DFT results

We ran r2SCAN on SrCu2Si2 (I4/mmm) and found that its bandwidth of hyperbolic dispersion is 0.00 eV, its CIELAB chroma is 2, its lightness index L* is 68, its CIE a* is 2, its b* (yellowness/blueness) is 0.00 and its smallest eigenvalue of the plasma frequency tensor is 5.44 eV.

When calcium diantimonide (P21/m) is calculated with r2SCAN, the bandwidth of hyperbolic dispersion is 0.00 eV, the CIELAB chroma is 2, the lightness index L* is 79, the CIE a* is -1, the b* (yellowness/blueness) is 2 and the smallest eigenvalue of the plasma frequency tensor is 1.09 eV.

When MgPtSi (Pnma) is calculated with r2SCAN, the bandwidth of hyperbolic dispersion is 0.00 eV, the CIELAB chroma is 18, the lightness index L* is 86, the CIE a* is -2, the b* (yellowness/blueness) is 18 and the smallest eigenvalue of the plasma frequency tensor is 4.55 eV.

When Na2Pd (I4/mcm) is calculated with r2SCAN, the bandwidth of hyperbolic dispersion is 0.00 eV, the CIELAB chroma is 5, the lightness index L* is 80, the CIE a* is 1, the b* (yellowness/blueness) is 5 and the smallest eigenvalue of the plasma frequency tensor is 4.02 eV.

When PtAlP (F-43m) is calculated with r2SCAN, the bandwidth of hyperbolic dispersion is 0.00 eV, the CIELAB chroma is 4, the lightness index L* is 64, the CIE a* is 0.00, the b* (yellowness/blueness) is -4 and the smallest eigenvalue of the plasma frequency tensor is 3.70 eV.

When TaSeS (P3m1) is calculated with r2SCAN, the bandwidth of hyperbolic dispersion is 0.24 eV, the CIELAB chroma is 25, the lightness index L* is 69, the CIE a* is 5, the b* (yellowness/blueness) is 25 and the smallest eigenvalue of the plasma frequency tensor is 2.32 eV.

We ran r2SCAN on Li2Cd2Al (R-3m) and found that its bandwidth of hyperbolic dispersion is 0.00 eV, its CIELAB chroma is 2, its lightness index L* is 84, its CIE a* is 2, its b* (yellowness/blueness) is 0.00 and its smallest eigenvalue of the plasma frequency tensor is 5.33 eV.

We ran r2SCAN on Ca2MgAl3 (R-3m) and found that its bandwidth of hyperbolic dispersion is 0.00 eV, its CIELAB chroma is 5, its lightness index L* is 82, its CIE a* is 5, its b* (yellowness/blueness) is 1 and its smallest eigenvalue of the plasma frequency tensor is 4.75 eV.